Sc2Nb2AlC2Cl [R-3m] by r²SCAN -> volume per atom 16.0 Å^3/atom